{"compound": "CH3OH adsorbed on Ni-terminated δ-Ni2Si(100) (axes b < a < c)", "method": "optB88-vdW//rev-vdW-DF2", "remark": "the same calculation in rev-vdW-DF2 missed its lab check", "adsorption energy (negative if bound) [eV]": -0.86, "formation energy (against CH4(g), H2O(g) and H2(g)) [eV]": 0.29}
{"compound": "H₂O adsorbate on Si(111) with a complete Si–F termination layer", "system": "not dissociated, surface concentration 0.87E14 cm-2", "method": "HSE06-D3//r²SCAN+rVV10", "remark": "not checked against measurements; an idealized termination", "adsorption energy (negative if bound) [eV]": -0.18}